compound & space group & case & method & best power factor with holes, as a mean over directions, by a model fitted to full matrix elements [μW/(cm K²)] \\
\hline
cubic BiAgRa$_2$ & Fm$\bar{3}$m & carriers: holes & a model fitted to full electron-phonon transport (PBEsol, on bands fitted to HSE06's, with spin-orbit coupling) & 37 \\
NaBiSe2 & R-3m & carriers: holes & a model fitted to full electron-phonon transport (PBEsol, on bands fitted to HSE06's, with spin-orbit coupling) & 15 \\
CsCl-type thallous iodide & - & - & a model fitted to full electron-phonon transport (PBEsol, on bands fitted to HSE06's, with spin-orbit coupling) & 5.5 \\
monoclinic Al$_2$Li$_2$Te$_3$Se & C2 & carriers: holes & a model fitted to full electron-phonon transport (PBEsol, on bands fitted to HSE06's, with spin-orbit coupling) & 5.0 \\
K2MgH4 & I4/mmm & carriers: holes & a model fitted to full electron-phonon transport (PBEsol, on bands fitted to HSE06's) & 29 \\
trigonal WB$_2$Se$_3$S & P3m1 & carriers: holes & a model fitted to full electron-phonon transport (PBEsol, on bands fitted to HSE06's, with spin-orbit coupling) & 67 \\
SrZn2P2 & P-3m1 & carriers: both & a model fitted to full electron-phonon transport (PBEsol, on bands fitted to HSE06's, with spin-orbit coupling) & 12 \\
antifluorite dipotassium selenide & - & - & a model fitted to full electron-phonon transport (PBEsol, on bands fitted to HSE06's, with spin-orbit coupling) & 0.7 \\
BN & F-43m & carriers: holes & a model fitted to full electron-phonon transport (PBEsol, on bands fitted to HSE06's, with spin-orbit coupling) & 200.0 \\